Calculated properties

TiTaRu2 (P4/mmm); AM05; formation enthalpy -0.5 eV per atom
ZrSi3O8 (C222, #21); rSCAN (remark: doubtful: it includes the strain energy of another functional's geometry); formation enthalpy -2.8 eV per atom
Pt2PdTe3 (Cmc21, #36); PET-OMat-S (machine-learned potential); formation enthalpy -0.3 eV per atom
CrWO6 (P4/mmm, #123); GGA-PBE; formation enthalpy -1.7 eV per atom
NbCl2Br2 (Cm, #8); GGA-PBE (remark: doubtful: it includes the strain energy of another functional's geometry); formation enthalpy -1.2 eV per atom
InB3N4 (Pmm2, #25); vdW-DF (remark: doubtful: it includes the strain energy of another functional's geometry); formation enthalpy -0.2 eV per atom
In3P2Sb (P3m1, #156); r2SCAN+D3(BJ); formation enthalpy -0.3 eV per atom
InB4Sb5 (Cm); GGA-PBEsol; formation enthalpy 0.4 eV per atom
Pt2Si3 (P63/mmc, #194); SevenNet-0 (machine-learned potential); formation enthalpy -0.5 eV per atom
ordered Ga0.5Al0.5As0.5Sb0.5 (P3m1, #156); GGA-PBEsol; formation enthalpy -0.2 eV per atom
Au2In (P63/mmc); LDA (remark: doubtful: it includes the strain energy of another functional's geometry); formation enthalpy -0.1 eV per atom
4H-zinc sulfide, P63mc (form 2) before relaxation; PET-MAD-S 1.6 (machine-learned potential); formation enthalpy -1.0 eV per atom; vs experiment: ZnS (phase not stated): formation enthalpy -48.5 kcal/mol, or -1.05 eV/atom (298 K)